Simulation summary

According to r2SCAN + SOC, In2 S3 Si1 [P-1] has a hole-band spin splitting of 0.00 meV, a spin-splitting coefficient αVB of 0.00 eV Å, a conduction-band spin splitting Δc of 0.00 meV and a spin-splitting parameter α of the conduction band of 0.00 eV Å. At the DFT-r2SCAN level, Rh1 V4 W1 [C2/m] shows an average volume per atom of 14 Å^3/atom. According to r2SCAN+U+rVV10, CdMnI4 [C2/m] has an electron occupation of the 4d subshell per cadmium atom of 10, a centroid of the occupied Cd 4d PDOS (E_VBM = 0) of -7.98 eV, an electron occupation of the 3d subshell per manganese atom of 5.3, a centroid of the occupied Mn 3d PDOS (E_VBM = 0) of -3.84 eV, an electron occupation of the 5p subshell per iodine atom of 5.5 and a centroid of the occupied I 5p PDOS (E_VBM = 0) of -1.81 eV. According to r2SCAN+rVV10, Ag2 Eu1 K1 Te4 [P4mm] has a μ_0M_s of 0.35 T and a spin polarization at EF of 82 %.